Simulation summary

ordered Cd0.2Zn0.8Se0.2Te0.8 [Imm2]
functional: DFT (r2SCAN)
enthalpy of formation: -0.61 eV atom⁻¹

VNb2C2 [Immm]
functional: DFT (PBEsol)
enthalpy of formation: -0.56 eV atom⁻¹

MgZrRuRh [P4mm]
functional: rSCAN
enthalpy of formation: -0.62 eV atom⁻¹

SnGe2C5 [R3m]
functional: SCAN+rVV10
remark: doubtful: it includes the strain energy of another functional's geometry
enthalpy of formation: 1.04 eV atom⁻¹

CaAuZn2Si [I4mm]
functional: MACE-MPA-0 (machine-learned potential)
enthalpy of formation: -0.45 eV atom⁻¹

TiMo2RuN4 [P-3m1]
functional: DFT-LDA
remark: doubtful: it includes the strain energy of another functional's geometry
enthalpy of formation: -1.07 eV atom⁻¹

NaSbSe3 [C2/m]
functional: hybrid DFT (HSE06)
enthalpy of formation: -0.46 eV atom⁻¹

Ru2Pt3Ag [P4/mmm]
functional: DFT (PBEsol)
enthalpy of formation: 0.05 eV atom⁻¹